{"compound": "hexagonal wurtzite Al0.67Sc0.33N with a cation-site Hf fraction of 4.17% and an anion-site C fraction of 4.17%", "system": "0 GPa, Al30Sc16Hf2C2N46 quasirandom supercell, single configuration", "method": "r²SCAN+rVV10", "average Bader charge per N atom [e]": -2.25}